* Al$_2$BiSb in I-42d, tetragonal: r2SCAN with spin-orbit coupling E$_g$ (r2SCAN+SOC) 0.73 eV
* SrCu$_2$O$_2$ in I4$_1$/amd, tetragonal: r2SCAN with spin-orbit coupling E$_g$ (r2SCAN+SOC) 2.03 eV; vs experiment: optical gap 3.3 eV (tetragonal, direct, approximate)
* Cd4ZnTe5 in R3m: r2SCAN with spin-orbit coupling E$_g$ (r2SCAN+SOC) 0.92 eV; vs experiment: Cd0.8Zn0.2Te (alloy, F-43m): optical gap 1.57 eV (300 K, transmission cut-on energy, optical transmission)
* HgCd2Se3 in Cc: r2SCAN with spin-orbit coupling E$_g$ (r2SCAN+SOC) 0.37 eV